[r²SCAN+rVV10] ZnCl2 (Pna21): lowest optical vibration at Γ = 49 cm⁻¹, highest vibration at Γ, with the longitudinal shift = 329 cm⁻¹, mean frequency of the polar vibrations = 121 cm⁻¹
[HSE] GeMgO5Si (C2/c, #15): net moment = 0.00 μB per atom
[r²SCAN] NaNbTeS (P63mc): density = 5.34 g/cm³, cohesive energy = 4.23 eV/atom
[linear response in PBEsol] niobium cobalt phosphide (NbCoP2) (P63/mmc, #194): electron-phonon coupling λ = 0.26
[r²SCAN] intermetallic Li2Hg2Zn (P4/m, #83): energy of formation = -0.24 eV per atom
[r²SCAN] potassium aluminum oxide (K3AlO3) (C2/m, #12): density = 2.66 g/cm³, energy above competing phases = -20 meV/atom, cohesive energy = 4.27 eV/atom
[DD-r²SCANH with spin-orbit coupling] rock-salt INa: excess of the least direct gap over the band gap by DD-r2SCANH = 0.00 eV
[r²SCAN] K3Nb3O12RbSb (Cm, #8): energy of formation = -2.50 eV per atom
[r²SCAN+rVV10] CsIn2C4 (Pmma): share of sunlight that a flat surface absorbs = 38 %, plasmonic quality −ε1/ε2 at 633 nm = 0.23, reflectance at 633 nm = 66 %, transmittance of daylight through a film 10 nm thick = 43 %, contrast of the reflectance between polarisations at 633 nm = 33 points, ratio of the second-greatest to the greatest of the three principal plasma energies = 0.98
[r²SCAN+rVV10, averaged at 300 K] GeSeTe3Zr (Pnma, #62): mean hole mass = 0.49 mₑ
[rev-vdW-DF2] GeO3Si (R-3, #148): net moment = 0.00 μB per atom
[r²SCAN] barium chromium sulfide (BaCrS2) (P4/nmm, #129) (remark: the magnetic order is undecided): largest atomic moment = 3.31 μB, magnetisation = 0.00 T, size of the spin polarisation at Fermi level = 0.0 %, lead of parallel spins over the best other order = -4 meV per magnetic atom
[r²SCAN] BeHfF6 (P1): static permittivity = 6.1
[r²SCAN] BC7NSi7 (R3m, #160): calculated band gap = 0.96 eV
[a learned potential, quasi-harmonic to first order, on a structure that the potential relaxed and DFT didn't] intermetallic Dy3Hg3Sn2 (Cmcm, #63): mean linear thermal expansion at 300 K by a learned potential = 15.0 10⁻⁶/K, mean Grüneisen parameter at 300 K by a learned potential = 1.89, thermal pressure coefficient at 300 K by a learned potential = 3.14 MPa/K, thermal expansion along a at 300 K by a learned potential = 20.1 10⁻⁶/K, thermal expansion along b at 300 K by a learned potential = 11.6 10⁻⁶/K, thermal expansion along c at 300 K by a learned potential = 13.1 10⁻⁶/K
[r²SCAN] trirutile MgO6Sb2: density = 5.99 g/cm³, energy above competing phases = -139 meV/atom, cohesive energy = 4.60 eV/atom [experimental value: density = 5.7 g/cm³ (bystromite)]